Calculated properties

At the r2SCAN meta-GGA level, Nb2AuC (niobium gold carbide) [R-3m, #166] (+1.5% biaxial strain in the (10-10) plane) shows a lowest zone-center optical phonon frequency (negative if imaginary) of 70.42 cm^-1. At the r2SCAN meta-GGA level, monoclinic HfO2 [P21/c] (+4.5% shear strain between [100] and [010]) shows a lowest zone-center optical phonon frequency (negative if imaginary) of 104.0 cm^-1, a mean high-frequency relative permittivity of 4.542 and a direction-averaged n(0) of 2.131. When HfO2 (monoclinic, P21/c) is measured, the refractive index is 1.88 (film, at 630 nm, sputtered 120 min, 410 nm thick, spectrophotometry). When unstrained HfO2 (phase not stated) is measured, the electronic permittivity is 4 (from refractive index squared). According to DFT (PBEsol), Zn3Al intermetallic [Imm2, #44] has a lowest zone-center optical phonon frequency (negative if imaginary) of 61.09 cm^-1. At the PET-OMat-S+D3(BJ) (machine-learned potential) level, LiAgS [Cmme] shows a lowest zone-center optical phonon frequency (negative if imaginary) of 53.82 cm^-1.